First-principles data

Calculations on NiCsO₂ [#15] with r2SCAN+U yield a net spin moment of 0.00 μB per atom.
Calculations on Pt₂RhRuLa₈ [#10] with r2SCAN yield a La–Ru nearest-neighbor distance of 2.82 Å, a La–Rh nearest-neighbor distance of 2.88 Å and a La–Pt nearest-neighbor distance of 2.89 Å.
Calculations on triclinic H3BO3 [P-1] with r2SCAN + SOC yield a bandgap (r2SCAN, SOC included) of 6.97 eV.
Calculations on ZrAg₂F₈ [#164] with r2SCAN yield an energy above the hull (EAH) of 124 meV atom⁻¹, a cohesive energy per atom of 4.12 eV atom⁻¹ and a mass per unit volume of 4.60 g cm⁻³.
With r2SCAN, we obtain for GaPd₂Pr [#62] a maximum ρλ over the transport axes of 26.9 ×10⁻¹⁶ Ω m².
With r2SCAN, we obtain for IrY₃O [#63] a stiffness matrix element C11 of 153 GPa, a stiffness matrix element C12 of 66.0 GPa, a stiffness matrix element C13 of 81.5 GPa, a stiffness matrix element C22 of 161 GPa, a stiffness matrix element C23 of 77.6 GPa and a stiffness matrix element C33 of 166 GPa.
Calculations on ZnCdCsF₆ [#74] with HSE06 yield a calculated E_gap of 0.00 eV.
Calculations on Ga₈Zn₂Pt [#12] with r2SCAN yield a volume per atom of 18.0 Å^3/atom.
With HSE06, we obtain for MgBaGeS₄ [#11] a calculated min. direct gap of 2.98 eV and a calculated band gap with SOC of 2.87 eV.
Calculations on LaAg2Si2 [P4/nmm] with r2SCAN yield an absorption cross section per unit volume of a small sphere in water from 400 to 700 nm of 16 μm²/μm³ and an absorption cross section per unit volume of a small sphere in water from 700 to 1350 nm of 7.4 μm²/μm³.
Calculations on ordered LaSb₀.₅P₀.₅ [#123] with r2SCAN+rVV10 yield a maximum ρλ over the transport axes of 580 ×10⁻¹⁶ Ω m².
Calculations on Ca₃Li₂Cl₈ [#64] with r2SCAN+rVV10 yield a VB1–VB2 splitting of 0.00 eV.